DFT results

At the r²SCAN level, Ni2RhCr (F222) (-1.2% (001) biaxial strain) (remark: doubtful) shows a reflectivity R(λ = 589 nm) of 64.80 %, an index of refraction n for 589 nm light of 2.911, an imaginary refractive index (589 nm) of 4.217, an index of refraction n for 193 nm light of 0.870 and an imaginary refractive index (193 nm) of 2.190.
According to GGA-PBEsol, Hf2Ir2Co2InGa (P-4m2) has a reflectivity R(λ = 589 nm) of 50.18 %, an index of refraction n for 589 nm light of 3.822, an imaginary refractive index (589 nm) of 2.726, an index of refraction n for 193 nm light of 1.699 and an imaginary refractive index (193 nm) of 2.297.
At the GGA-PBEsol level, Au6PdMg (I4/mmm) (-0.8% (001) biaxial strain) shows a reflectivity R(λ = 589 nm) of 61.11 %, an index of refraction n for 589 nm light of 1.848, an imaginary refractive index (589 nm) of 3.301, an index of refraction n for 193 nm light of 1.486 and an imaginary refractive index (193 nm) of 1.532.
According to r²SCAN, InSn3N (Pm-3m) has a reflectivity R(λ = 589 nm) of 77.22 %, an index of refraction n for 589 nm light of 2.552, an imaginary refractive index (589 nm) of 5.675, an index of refraction n for 193 nm light of 0.567 and an imaginary refractive index (193 nm) of 2.031.
According to GGA-PBEsol, Hf4InC2Bi (P-6m2) has a reflectivity R(λ = 589 nm) of 49.68 %, an index of refraction n for 589 nm light of 3.154, an imaginary refractive index (589 nm) of 2.796, an index of refraction n for 193 nm light of 1.567 and an imaginary refractive index (193 nm) of 2.361.
According to GGA-PBEsol, Nb6Cr2Sn (Imm2) (+3% biaxial strain in the (001) plane) has a reflectivity R(λ = 589 nm) of 61.36 %, an index of refraction n for 589 nm light of 3.444, an imaginary refractive index (589 nm) of 3.988, an index of refraction n for 193 nm light of 1.017 and an imaginary refractive index (193 nm) of 2.559.
According to MS-PBEl, Cu2EuBaSe2F2 (P4mm) has a reflectivity R(λ = 589 nm) of 21.92 %, an index of refraction n for 589 nm light of 2.739, an imaginary refractive index (589 nm) of 0.229, an index of refraction n for 193 nm light of 2.850 and an imaginary refractive index (193 nm) of 1.490.
According to MS0, GeSn6C (Amm2) has a reflectivity R(λ = 589 nm) of 41.87 %, an index of refraction n for 589 nm light of 3.968, an imaginary refractive index (589 nm) of 1.619, an index of refraction n for 193 nm light of 0.761 and an imaginary refractive index (193 nm) of 2.164.